Simulation summary

Q: What does r²SCAN+rVV10 give for the (100) orthorhombic HgGeSe surface (Imm2)?
A: The surface energy per unit area is 0.28 J/m2.

Q: What does r²SCAN+rVV10 give for PtSe (P42/mmc)?
A: The average volume per atom is 21.4 Å³ per atom.

Task: estimate the r²SCAN result for tetragonal VMo₂O₆ (P4₂/mnm).
Answer: ΔEf -2.27 eV/atom

Q: What does r²SCAN give for the (100) rutile germanium oxide surface (P4₂/mnm)?
A: The ionization energy is 8.71 eV.